We ran DFT-r2SCAN on lanthanum phosphate (LaPO<sub>4</sub>) in Cmcm and found that its valence-band separation E<sub>v1</sub> − E<sub>v2</sub> is 0.00 eV.
When MnCu<sub>14</sub>Ge in Amm2 is calculated with DFT-r2SCAN, the net spin moment is 0.00 Bohr magnetons per atom.
When BaCaZn4 in Immm is calculated with DFT-r2SCAN, the heat of formation is -0.22 eV per atom.
When BaPuO<sub>2</sub>(TeO<sub>3</sub>)<sub>2</sub> in C2/m is calculated with r2SCAN+rVV10, the hole effective mass along the b axis is 8.2 mₑ, the m<sub>h</sub>* (9° from a*) is 27 mₑ and the m<sub>h</sub>* (9° from c) is 30 mₑ.
When EuOsIrSi<sub>2</sub> in I-4m2 is calculated with DFT-r2SCAN, the europium 5d density of states at the Fermi energy per eV per europium atom is 0.36, the europium 4f density of states at the Fermi energy per eV per europium atom is 1.34, the osmium 5d density of states at the Fermi energy per eV per osmium atom is 0.53, the iridium 5d density of states at the Fermi energy per eV per iridium atom is 0.27 and the silicon 3p density of states at the Fermi energy per eV per silicon atom is 0.17.
When Ca<sub>5</sub>MgZn<sub>2</sub> in I4/mcm is calculated with DFT-r2SCAN, the ε<sub>2</sub>^inter(0.5 eV) is 80, the ε<sub>2</sub>^inter(0.75 eV) is 40, the ε<sub>2</sub>^inter(1 eV) is 24, the ε<sub>2</sub>^inter(1.25 eV) is 15, the ε<sub>2</sub>^inter(1.5 eV) is 11 and the ε<sub>2</sub>^inter(2 eV) is 5.1.
We ran r2SCAN+rVV10 on RbLi2TaSe4 in Ama2 and found that its average electron effective mass is 2.40 mₑ.
When TiPt<sub>6</sub>In in P4/mmm is calculated with DFT-r2SCAN, the electric field gradient (EFG) V<sub>zz</sub> at titanium nuclei is -0.14 ×10²¹ V/m², the (V<sub>xx</sub> − V<sub>yy</sub>)/V<sub>zz</sub> at the Ti site is 0.00, the Ti quadrupolar coupling magnitude is 0.860 MHz, the maximum titanium nuclear quadrupole resonance (NQR) frequency is 0.184 MHz, the electric field gradient (EFG) V<sub>zz</sub> at indium nuclei is 2.80 ×10²¹ V/m² and the (V<sub>xx</sub> − V<sub>yy</sub>)/V<sub>zz</sub> at the In site is 0.00.